First-principles data

Crystal & Space group & System & Functional & Remark & Formation energy [eV] \\
\hline
In4NP3 & Amm2, No. 38 & neutral vacancy on the indium sublattice (V_In) (next to 4 P), 32-atom supercell, referenced to the pure elements & DFT-PBEsol & - & 1.53 \\
Nb4AlGeC2 & P-6m2, No. 187 & neutral argon interstitial (Ar_i), 32-atom supercell, referenced to the pure elements & DFT-PBEsol & - & 7.50 \\
GaAl2PSb2 & P3m1 & neutral Ga interstitial, 54-atom cell, from the pure elements & DFT-HSE06 & doubtful & 1.78 \\
In3Al2NP4 & Cm & neutral Al vacancy (next to 1 N), 30-atom cell, from the pure elements & DFT-PBEsol & - & 3.33 \\